DFT results

Calculations on V6CN5 [P2/m] with PET-MAD-S 1.6 (machine-learned potential) yield a modulus of rigidity (Hill average) of 123.7 GPa, a polycrystalline Young's modulus (Hill) of 322.8 GPa, a Poisson's ratio (Voigt–Reuss–Hill average) of 0.305, a longitudinal wave speed cL in a polycrystal of 8.448 km s⁻¹, an aggregate shear-wave velocity VS of 4.473 km s⁻¹ and a Debye temperature from elastic wave velocities of 724.2 K.